- Ni5AgAu2In16 (I222): SG4 (remark: doubtful: it includes the strain energy of another functional's geometry) energy of mixing from Ag3AuIn8 and Ni3AuIn8 in the Ibam structure 4.555 meV/atom
- Ni3Ag3Au2In16 (I222): DFT (LDA) (remark: doubtful: it includes the strain energy of another functional's geometry) energy of mixing from Ag3AuIn8 and Ni3AuIn8 in the Ibam structure 23.67 meV/atom